Simulation summary

HSE06 predicts that C_Si + F near the 4H-SiC/SiO2 interface (polar faces) (depth 5.8 Å in the 4H-SiC, SiO2 on Si-face (0001), interface 1) (remark: one site in one model) has a spin-only total magnetic moment of the supercell, charge state +2 of 1 Bohr magnetons and a Hirshfeld spin moment of the C atom carrying the most spin, charge state +2 of 0.45 Bohr magnetons.
HSE06 predicts that oxygen-vacancy–hydrogen complex near the interface of an amorphous ZrO2 film on amorphous Al2O3 (depth in a-Al2O3 = 0.1 Å, relative to interface 1) (remark: one site in one model) has a spin-only total magnetic moment of the supercell, charge state +1 of 0.00 Bohr magnetons, a closest-neighbor bond length of the H atom, to Al, charge state +1 of 1.746 Å and an IAO charge of the H atom, charge state +1 of -0.31 e.
HSE06 predicts that O_i point defect near the interface of a-HfO2 on a-InGa3Zn2O8 (interface 2, 1.0 Å into a-InGa3Zn2O8, bonds to 1 Hf + 1 In + 2 O (q = +2) and to 2 Hf + 1 In (q = -2)) (remark: one site in one model) has a spin-only total magnetic moment of the supercell, charge state 0 of 0.00 Bohr magnetons, a shortest bond distance from the O atom, to a neighboring O, charge state 0 of 1.426 Å and an IAO charge of the O atom, charge state 0 of -0.45 e.
rev-vdW-DF2 on r2SCAN+rVV10 geometries gives one Br atom on suspended monolayer graphene with a mono-H-terminated V6 vacancy (6 terminated rim atoms) (at the transition state for permeation) (remark: the spin state depends on the k-mesh) a M_tot (spin) of 0.74 Bohr magnetons.
HSE06 predicts that a near-interface O vacancy complexed with 2 H atoms at o-Hf0.5Zr0.5O2(100)/a-SiO2 (in orthorhombic Hf0.5Zr0.5O2, 5.9 Å from interface 1) (remark: one site in one model; the passivant doesn't stay bonded at the defect) has a spin-only total magnetic moment of the supercell, charge state +4 of 0.00 Bohr magnetons.
HSE06 gives missing In atom with 2 H atoms added, near the boundary of amorphous HfO2 on amorphous In2O3 (depth in a-In2O3 = 3.0 Å, relative to interface 1) (remark: one site in one model) a spin-only total magnetic moment of the supercell, charge state +1 of 0.00 Bohr magnetons.
HSE06 gives In_i point defect near the interface of a-Al2O3 on a-InGaZn4O7 (4.5 Å into the amorphous Al2O3 from interface 2, bonded to 6 O at charge +3, bonded to 1 Al + 1 O at charge +1) (remark: one site in one model) a spin-only total magnetic moment of the supercell, charge state +1 of 0.00 Bohr magnetons, a closest-neighbor bond length of the In atom, to O, charge state +1 of 2.300 Å and an IAO charge of the In atom, charge state +1 of 0.66 e.
HSE06 gives substitutional Ta on an Al site near the amorphous Al2O3/amorphous InGa3Zn2O8 interface (site in the amorphous InGa3Zn2O8 film, 0.1 Å off interface 1, CN = 5 (O)) (remark: one site in one model) a spin-only total magnetic moment of the supercell, charge state +2 of 0.00 Bohr magnetons, a closest-neighbor bond length of the Ta atom, to O, charge state +2 of 1.901 Å and an IAO charge of the Ta atom, charge state +2 of 1.87 e.